DFT results

Compound & Space group & Case & Theory & Remark & Result \\
\hline
BaFSi & R-3m & - & SevenNet-l3i5 (machine-learned potential) & - & lowest optical phonon at the zone centre (negative if imaginary) 51.30 cm⁻¹ \\
AlGaMgSe$_2$Te$_2$ & C2 & - & r²SCAN & - & calculated smallest direct gap 2.114 eV \\
AuBa$_2$CoN & P4/mmm & - & SOGGA & - & elastic constant C33 258.7 GPa; elastic constant C44 20.84 GPa; Poisson's ratio (Hill average) 0.301; longitudinal speed of sound in a polycrystal 3.743 km/s; transverse speed of sound in a polycrystal 1.996 km/s; elastic Debye temperature 236.5 K \\
Pt$_3$Ru & Pm-3m & - & PET-OMAD-S (machine-learned potential) & - & volume 14.6 Å³ per atom \\
LaScCN2O2 & P3m1 & - & r²SCAN & - & volume 14.2 Å³ per atom \\
Ag$_2$MgSrZn$_2$ & P-3m1 & - & r²SCAN+rVV10 & - & formation energy -0.21 eV per atom \\
C$_2$K$_2$Pd & P-3m1 & - & HSE06 & - & volume 24.3 Å³ per atom \\
GaInScY & P4mm & - & PBEsol & - & volume 21.8 Å³ per atom \\
As$_2$SSe$_2$ & R-3m & (0001) biaxial strain, ε$_∥$ = -2.25%, ε$_⊥$ = 0 & LDA & - & energy relative to the unstrained cell 12.42 meV/atom; mean in-plane stress, positive in tension -4.429 GPa \\
dihafnium sulfide (Hf$_2$S) & P-3m1 & - & HSE12s & - & calculated band gap 0.00 eV \\
AlAsGa$_4$Sb$_4$ & I-4m2 & - & HSE06 & - & calculated smallest direct gap 0.866 eV; hole mass (harmonic mean over directions) 0.111 m_e; shear modulus (Hill average) 36.16 GPa; Young's modulus (Hill average) 89.49 GPa; elastic constant C11 111.3 GPa; elastic constant C12 19.66 GPa \\
titanous chloride (TiCl$_3$) & R-3 & at a pressure of 3 GPa & rVV10 & - & lowest optical phonon at the zone centre (negative if imaginary) -191.2 cm⁻¹ \\
Al$_3$AsGaSb$_3$ & Pm & - & PBEsol & - & bulk modulus 56 GPa \\
antiperovskite Co$_3$InN & - & in the Co$_3$PdN lattice & BEEF-vdW & - & density of states within about 0.2 eV of the Fermi level 0.575 states/eV per atom; spin polarisation near the Fermi level -38.38 %; largest spin moment on one atom 0.940 μB \\
In$_2$Si & I4/mcm & - & SevenNet-l3i5 (machine-learned potential) & doubtful: it relaxed to a cell whose proportions differ from the given one's by over 8% & volume 23.9 Å³ per atom \\
Y2In2Se3S3 & P1 & - & BEEF-vdW & - & mean electron effective mass 0.31 electron masses \\